First-principles data

entrance-channel complex of the gas-phase In(CH$_3$)$_3$ + H$_2$O$_2$ → In(CH$_3$)$_2$(OOH) + CH$_4$ protolysis, singlet | ωB97X-D3(BJ) | H-C distance (bond that the reaction forms) 2.22 Å | H-C Mayer bond order (bond that the reaction forms) 0.06
TS of the protolysis AlH(CH$_3$)$_2$(g) + CH$_3$CH$_2$OH(g) → AlH(CH$_3$CH$_2$O)(CH$_3$)(g) + CH$_4$(g), singlet path | ωB97X-D3(BJ) | H-C distance (forming bond) 1.48 Å | H-C Mayer bond order (forming bond) 0.39
transition state of the gas-phase protolysis Al(CH3CH(CH3)O)(CH3)(NH2) + NH3 → Al(CH3CH(CH3)O)(NH2)2 + CH4, singlet path | ωB97X-D3(BJ) | H-C distance (forming bond) 1.43 Å | H-C Mayer bond order (forming bond) 0.43
transition state of the gas-phase protolysis Rh(EtCp)(CO)2 + CH3SH → Rh(CH3S)(CO)2 + EtCpH, singlet path; EtCpH: 1-ethylcyclopentadiene | ωB97X-D3(BJ) | H-C distance (forming bond) 1.36 Å | H-C Mayer bond order (forming bond) 0.45
TS of the protolysis Pt(CH$_2$CHCH$_2$)$_2$(g) + CH$_3$CH$_2$OH(g) → Pt(CH$_2$CHCH$_2$)(CH$_3$CH$_2$O)(g) + CH$_3$CHCH$_2$(g), singlet path | ωB97X-D3(BJ) | H-C distance (forming bond) 1.34 Å | H-C Mayer bond order (forming bond) 0.57
TS of the protolysis AlH(CH$_3$)$_2$(g) + H$_2$(g) → AlH$_2$(CH$_3$)(g) + CH$_4$(g), singlet path | ωB97X-D3(BJ) | H-C distance (forming bond) 1.48 Å | H-C Mayer bond order (forming bond) 0.30
transition state of the gas-phase silylation NiCp(NO) + SiH4 → Ni(SiH3)(NO) + CpH, singlet path | ωB97X-D3(BJ) (remark: spin-contaminated) | H-C distance (forming bond) 1.52 Å | H-C Mayer bond order (forming bond) 0.45
transition state of the gas-phase protolysis Ru(C2H5)Cp(CO)2 + CH3SH → Ru(CH3S)Cp(CO)2 + C2H6, singlet path | ωB97X-D3(BJ) | H-C distance (forming bond) 1.30 Å | H-C Mayer bond order (forming bond) 0.42
transition state of the gas-phase protolysis RhCp(CO)2 + PH3 → Rh(PH2)(CO)2 + CpH, singlet path | ωB97X-D3(BJ) | H-C distance (forming bond) 1.36 Å | H-C Mayer bond order (forming bond) 0.46
TS of the protolysis Si(CH$_3$)(OCH$_3$)$_3$(g) + CH$_3$OH(g) → Si(OCH$_3$)$_4$(g) + CH$_4$(g), singlet path | ωB97X-D3(BJ) | H-C distance (forming bond) 1.35 Å | H-C Mayer bond order (forming bond) 0.47
the transition state of the gas-phase silylation Ti(CH3)2Cp2 + SiH4 → Ti(SiH3)(CH3)2Cp + CpH, singlet path | ωB97X-D3(BJ) | H-C distance (forming bond) 1.19 Å | H-C Mayer bond order (forming bond) 0.69
transition state of the gas-phase protolysis Pt(MeCp)(CH3)3 + CH3SH → Pt(CH3S)(MeCp)(CH3)2 + CH4, singlet path | ωB97X-D3(BJ) | H-C distance (forming bond) 1.48 Å | H-C Mayer bond order (forming bond) 0.34